crystal; case; method; remark; ¹⁷O quadrupolar coupling constant C_Q [MHz]
InGaZnO₄ in a low-density amorphous state at 5.53 g/cm³; "O atom (bonded to 2 In, 1 Ga and 1 Zn; to 1 In, 1 Ga and 1 Zn without the defect; 2.64 Å from the defect) at an O vacancy holding one H (charge +1; as H on metal; the missing O was bonded to 2 In and 1 Ga; nearest metals Ga at 2.0 Å, In at 2.1 Å, In at 2.7 Å, Ga at 3.0 Å and Zn at 3.3 Å)"; HSE06 on r²SCAN geometries; "such values missed their lab check; a learned potential made the glass"; -2.73